Crystal; Space group; Theory; Static εr
cubic Tl₃NbTe₄ (thallium niobium telluride); I4̄3m; r²SCAN+rVV10; 21